{"formula": "bare TiN(100) slab", "case": "reaction [C2H3O2]* + Ru(C6H6)(chd) → [C2H3O2]Ru(C6H6)* + chd (Ru(C6H6)(chd) = (benzene)(1,3-cyclohexadiene)ruthenium) at a full inhibitor layer of acetic acid (bound by AcOH → C2H3O2* + ½ H2; 5.6 per nm²), 1.78 nm² supercell", "xc": "optB88-vdW//r²SCAN+rVV10", "remark": "not checked against measurements; a higher saddle may lie on the way; from a constrained structure, not a true saddle; the constraint may raise the top", "ETS relative to the separated reactants [eV]": 3.68, "ΔE‡ (from the adsorbed state) [eV]": 4.37}